Calculated properties

Compound, System, Theory, Remark, Result
"P-doped silica glass (PSG, atomic P/Si = 1/8, Si32P4O74 supercell)", "reaction P=O + HCl → P(Cl)-OH of one molecule with one P=O bond, at one 1.45 Å bond picked for a low transition state, with the attacked P bonded to 4 O, and the double bond's O to 1 P, at the transition state", r2SCAN+rVV10, the glass is a bond-switching model; the highest of 2 saddles, imaginary frequency ν‡ with the rest of the glass network frozen 34 cm⁻¹; attacked P···double-bond O distance 1.58 Å; P(attacked)–Cl(molecule) distance 2.50 Å; distance between the Cl of the molecule and the transferred H 2.53 Å; double-bond-O to transferred-H distance 1.01 Å
hydrogenated a-SiC containing 42 atom % H (Si40C44H60 supercell), "reaction Si-H + H2S → Si-SH + H2 of one molecule with one Si-H bond, at one 1.49 Å bond picked as typical, with the attacked Si bonded to 2 H and 2 C, and the leaving H to 1 Si, at the transition state", r2SCAN+rVV10, the glass is a bond-switching model, imaginary frequency ν‡ with the rest of the glass network frozen 942 cm⁻¹; leaving-group distance d(Si–H_lg) at the attacked Si 1.74 Å; Si(attacked)–S(molecule) distance 2.60 Å; distance between the S of the molecule and the transferred H 1.67 Å; leaving-H to transferred-H distance 0.99 Å